| Crystal | Space group | Method | Volume per atom [Å³/atom] |
|---|---|---|---|
| BaIn2Te4 | #66 | r²SCAN | 39.0 |